Simulation summary

wurtzite AlN (P63mc), interstitial Al, net spin 1 μB at charge +2 and 0 μB at charge +1 / r2SCAN meta-GGA (remark: one charge is never the lowest (negative U); such values missed their lab check) / relaxation energy (charge +2, from the geometry of charge +1) 1.27 eV / Huang Rhys factor (charge +2, from the geometry of charge +1) 36 / effective phonon energy (charge +2, along the +2/+1 configuration coordinate) 31 meV / relaxation energy (charge +1, from the geometry of charge +2) 1.20 eV / Huang Rhys factor (charge +1, from the geometry of charge +2) 35 / effective phonon energy (charge +1, along the +2/+1 configuration coordinate) 30 meV
α-aluminum(III) oxide, Ptᵢ center, M_tot = 0 μ_B at q = 0, M_tot = 1 μ_B at q = -1, metastable state at q = 0 / r2SCAN meta-GGA (remark: one charge is never the lowest (negative U); such values missed their lab check) / relaxation energy (charge 0, from the geometry of charge -1) 1.35 eV
diamond cubic Si (Fd-3m), Bi on Si's site next to Te on Si's site, net spin 0 μB at charge +3 and 1 μB at charge +2 / DD-r²SCAN (remark: one charge is never the lowest (negative U); the pair isn't bound at some charges; such values missed their lab check) / relaxation energy (charge +3, from the geometry of charge +2) 0.21 eV / Huang Rhys factor (charge +3, from the geometry of charge +2) 17 / effective phonon energy (charge +3, along the +3/+2 configuration coordinate) 12 meV / relaxation energy (charge +2, from the geometry of charge +3) 0.12 eV / Huang Rhys factor (charge +2, from the geometry of charge +3) 14 / effective phonon energy (charge +2, along the +3/+2 configuration coordinate) 9 meV
β-trisilicon tetranitride, Hᵢ–Hᵢ pair, M_tot = 1 μ_B at q = -1, M_tot = 0 μ_B at q = -2, metastable state at q = -1 / HSE06 hybrid DFT (remark: one charge is never the lowest (negative U); the pair isn't bound at some charges; such values missed their lab check) / relaxation energy (charge -1, from the geometry of charge -2) 0.96 eV / Huang Rhys factor (charge -1, from the geometry of charge -2) 13 / effective phonon energy (charge -1, along the -1/-2 configuration coordinate) 64 meV / relaxation energy (charge -2, from the geometry of charge -1) 1.62 eV / Huang Rhys factor (charge -2, from the geometry of charge -1) 19 / effective phonon energy (charge -2, along the -1/-2 configuration coordinate) 82 meV
baddeleyite-type hafnium(IV) oxide, V(O)–W(Hf) pair, O site in a shell of 3 Hf, mean radius 2.08 Å, charge states +3 and +2 with net moments of 1 μB and 2 μB respectively / HISS (remark: the spin is unsure; the pair isn't bound at some charges; such values missed their lab check) / relaxation energy (charge +3, from the geometry of charge +2) 1.15 eV / Huang Rhys factor (charge +3, from the geometry of charge +2) 25 / effective phonon energy (charge +3, along the +3/+2 configuration coordinate) 40 meV / relaxation energy (charge +2, from the geometry of charge +3) 1.15 eV / Huang Rhys factor (charge +2, from the geometry of charge +3) 25 / effective phonon energy (charge +2, along the +3/+2 configuration coordinate) 40 meV
β-carborundum, Au(Si) center, net magnetization 3 μB (q = 0), 2 μB (q = -1) / HSE06 hybrid DFT (remark: the spin is unsure; such values missed their lab check) / relaxation energy (charge 0, from the geometry of charge -1) 0.25 eV / Huang Rhys factor (charge 0, from the geometry of charge -1) 5.4 / effective phonon energy (charge 0, along the 0/-1 configuration coordinate) 36 meV / relaxation energy (charge -1, from the geometry of charge 0) 0.25 eV / Huang Rhys factor (charge -1, from the geometry of charge 0) 5.2 / effective phonon energy (charge -1, along the 0/-1 configuration coordinate) 37 meV